| Crystal | Space group | Functional | Result |
|---|---|---|---|
| Sc3TaCo4 | P4/mmm | r²SCAN | site-resolved magnetic moment (Ta) -0.17 μ_B |
| trigonal Tl$_3$Cu$_2$NiBr$_9$ | P$\bar{3}$m1 | r2SCAN+U+rVV10 | site-resolved magnetic moment (Cu) -0.33 μ_B; site-resolved magnetic moment (Ni) 1.47 μ_B |
| orthorhombic Ba$_2$CdNpS$_5$ | Cmc2$_1$ | r2SCAN+rVV10 | site-resolved magnetic moment (Np) 2.92 μ_B |
| C15 PuPt$_2$ | - | r²SCAN | site-resolved magnetic moment (Pu) 5.04 μ_B; site-resolved magnetic moment (Pt) -0.10 μ_B |